Computed values

## KIrS2 (R-3m), (11-20) surface, 7.4 Å film
optB86b-vdW results
EA: 3.31 eV

## Si₃Ge₂Sn (100) surface (I-4m2, No. 119), 8.0 Å slab, dangling bonds saturated with H
MS-B86bl results
EA: 3.34 eV

## AuRhO₂ (10-10) surface (P6₃/mmc, No. 194), t_film = 10.6 Å
HSE06 results
EA: 4.31 eV

## Sn₃Se₃S (P2₁/m, No. 11), freestanding sheet, number of layers: 1
r²SCAN+rVV10 results
EA: 4.61 eV

## NaAg₂TlSe₂ (11-20) surface (P-3m1, No. 164), t_film = 11.1 Å
r²SCAN results
EA: 3.89 eV

## Ga4AlAs4Sb (R3m), (11-20) surface, 6.1 Å film
r²SCAN results
EA: 4.75 eV

## Fe2P2O7 (P21/c), (010) surface, 4.9 Å film
PBEsol results
EA: 4.63 eV

## InGa2P2Sb (Imm2), (100) surface, 8.1 Å film
PBEsol results
EA: 4.05 eV

## monoclinic europium diiodide (010) surface, t_film = 8.1 Å
PBEsol results
EA: 2.08 eV

## BaCa3Ge2 (Pmc21), (110) surface, 8.6 Å film
r²SCAN results
EA: 2.01 eV

## Li2CaBr4 (C2/m), (110) surface, 8.1 Å film
LDA results
EA: 2.93 eV

## TbVO₄ (terbium vanadate) (I4₁/amd, No. 141), (100) surface, t_film = 10.7 Å
PBEsol results
EA: 4.97 eV

## ZnSe (zinc(II) selenide) (R3m, No. 160), (11-20) surface, t_film = 10.0 Å
HISS results
EA: 3.39 eV
observed: ZnSe (cubic, F-43m): electron affinity 4.09 eV

## GeTe (germanium monotelluride) (P3m1, No. 156), freestanding sheet, number of layers: 1
HSE03+SOC results
remark: doubtful: this k-mesh is coarse for a metal
EA: 3.46 eV
observed: GeTe (R3m): electron affinity 4.2 eV (2e+20 carriers per cm³, from Al-Al2O3-GeTe junction, tunnelling)

## ZrSeHI (R3m, No. 160), freestanding sheet, 2 monolayers
HSE06+D3(BJ) results
remark: doubtful
EA: 2.39 eV

## YAgSe₂ (11-20) surface (P-3m1, No. 164), t_film = 8.0 Å
LDA results
EA: 4.10 eV